Simulation summary

Compound & Symmetry & Case & Method & Result \\
\hline
yttrium orthoaluminate (YAlO$_3$) & R32, no. 155 & - & GGA-PBEsol & CBM effective mass 0.48 m_e \\
tantalum (Ta) & Im$\bar{3}$m, no. 229 & (110) slab, thickness t = 4.7 Å & GGA-PBE & average distance from each atom to its closest neighbor 2.709 Å; vertical distance between the film's topmost and bottommost nuclei 2.140 Å; minimum nearest-neighbour distance 2.709 Å \\